compound	case	functional	remark	result
trigonal lithium niobate	interstitial Al atom	r2SCAN	a lower state may be missing; the guest may have taken a host atom's site	number of singly occupied orbitals in the +3 charge state 0.0
gaseous Ta(NEtMe)	name: (ethylmethylamido)tantalum	B2GP-PLYP-D3(BJ)//ωB97X-D3(BJ)	the singlet is spin-contaminated, so the true gap is probably about twice this; spin-contaminated	electronic energy of the singlet state with respect to the triplet state 0.33 eV